DFT results

We ran DFT (r2SCAN) on an Au$_{Co}$ center (4-fold site) in Ti$_{4}$Co$_{7}$Ge$_{6}$ (space group Im$\bar{3}$m, no. 229) (dopant: Au, 14.3%) and found that its DOS near E$_{F}$ (about ±0.4 eV) is 0.604 states/eV per atom, its spin polarisation in the vicinity of the Fermi level is 25.20 %, its net spin magnetic moment per cell is 5.051 μB and its largest on-site spin moment is 1.151 μB.
We ran DFT (r2SCAN) on Cu3PTe4 (space group I-42m) and found that its DOS near E$_{F}$ (about ±0.4 eV) is 0.251 states/eV per atom.
We ran GFN1-xTB (tight binding) on arsenic replacing sulfur (site 3 of 4) in Mo3ReS8 (space group Pmm2) (6.25% As) (remark: doubtful: it relaxed to a cell whose proportions differ from the given one's by over 8%) and found that its DOS near E$_{F}$ (about ±0.4 eV) is 0.203 states/eV per atom.
We ran DFT (PBE) on a Cd$_{In}$ center (4-fold site) in In$_{2}$NAs (space group P3m1, no. 156) (dopant: Cd, 5.56%) and found that its DOS near E$_{F}$ (about ±0.4 eV) is 0.204 states/eV per atom.
We ran LAK on AlCu (space group P$\bar{1}$, no. 2) and found that its DOS near E$_{F}$ (about ±0.4 eV) is 0.196 states/eV per atom.
When a Cu$_{Zn}$ center in MoSi2-type Ti$_{2}$Zn (substituted fraction x = 1/9) is calculated with DFT (PBEsol), the DOS near E$_{F}$ (about ±0.4 eV) is 0.906 states/eV per atom.
When a neutral V$_{Th}$ center in ThRu$_{3}$B$_{2}$ (space group P6/mmm, no. 191) (simulation box of 36 atoms) is calculated with DFT (PBEsol), the DOS near E$_{F}$ (about ±0.4 eV) is 0.658 states/eV per atom.
When an Au$_{Ag}$ center in B11 TiAg (substituted fraction x = 1/16) is calculated with WC, the DOS near E$_{F}$ (about ±0.4 eV) is 0.550 states/eV per atom.
We ran DFT (PBE) on a Fe$_{Rh}$ center in RhCuAl$_{2}$ (space group P4/mmm, no. 123) (dopant: Fe, 12.5%) and found that its DOS near E$_{F}$ (about ±0.4 eV) is 0.357 states/eV per atom.
When ZrTiNi$_{8}$As$_{4}$ (space group Cmmm, no. 65) is calculated with DFT (PBE), the DOS near E$_{F}$ (about ±0.4 eV) is 0.768 states/eV per atom.
We ran DFT (PBE) on a neutral V$_{Sc}$ center in Y$_{3}$ScCu$_{4}$ (space group Im$\bar{3}$m, no. 229) (simulation box of 32 atoms) and found that its DOS near E$_{F}$ (about ±0.4 eV) is 0.771 states/eV per atom.
We ran DFT (r2SCAN) on Ga$_{2}$AlN$_{2}$P (space group P3m1, no. 156) and found that its DOS near E$_{F}$ (about ±0.4 eV) is 0.050 states/eV per atom.
We ran DFT (PBE) on Ti$_{5}$C$_{2}$N$_{3}$ (space group R$\bar{3}$m, no. 166) and found that its DOS near E$_{F}$ (about ±0.4 eV) is 0.325 states/eV per atom.
We ran BLYP on ordered Sn$_{0.375}$Si$_{0.125}$Ge$_{0.5}$ (space group P$\bar{4}$3m, no. 215) and found that its DOS near E$_{F}$ (about ±0.4 eV) is 0.048 states/eV per atom.
When lutetium nickel borocarbide (space group I4/mmm, no. 139) is calculated with optB86b-vdW (remark: doubtful: the average over energy may be far from the value at the Fermi level itself, and can even change the other way), the DOS near E$_{F}$ (about ±0.4 eV) is 0.406 states/eV per atom.
When tetragonal PbVO$_{3}$ is calculated with DFT-LDA, the DOS near E$_{F}$ (about ±0.4 eV) is 0.394 states/eV per atom, the spin polarisation in the vicinity of the Fermi level is 93.07 % and the largest on-site spin moment is 1.064 μB.
When a neutral V$_{S}$ center (site 3 of 3) in NbWS$_{3}$Se (space group P3m1, no. 156) (simulation box of 24 atoms) is calculated with DFT (r2SCAN), the DOS near E$_{F}$ (about ±0.4 eV) is 0.263 states/eV per atom.
When a neutral V$_{Se}$ center (6-fold site) in Ti$_{3}$Se$_{4}$ (space group P6$_{3}$/m, no. 176) (simulation box of 28 atoms) is calculated with LAK, the DOS near E$_{F}$ (about ±0.4 eV) is 0.681 states/eV per atom.
We ran DFT (PBEsol) on LaRu3C2 (space group P6/mmm) and found that its DOS near E$_{F}$ (about ±0.4 eV) is 0.419 states/eV per atom.
We ran MS2 on ZrNb$_{3}$B$_{8}$ (space group P6/mmm, no. 191) and found that its DOS near E$_{F}$ (about ±0.4 eV) is 0.305 states/eV per atom.
When a neutral P-on-I antisite in Mg2CdPI2Cl (space group P4/mmm) (28-atom cell) is calculated with DFT (r2SCAN), the DOS near E$_{F}$ (about ±0.4 eV) is 0.253 states/eV per atom.
When MgCuAs (space group P4/nmm, no. 129) is calculated with DFT (PBEsol), the DOS near E$_{F}$ (about ±0.4 eV) is 0.094 states/eV per atom.
We ran RPBE on ordered Ta$_{0.5}$Nb$_{0.5}$Al$_{3}$ (space group C2/m, no. 12) and found that its DOS near E$_{F}$ (about ±0.4 eV) is 0.164 states/eV per atom.
We ran DFT-LDA on HfNi2Si2 (space group I4/mmm) and found that its DOS near E$_{F}$ (about ±0.4 eV) is 0.540 states/eV per atom.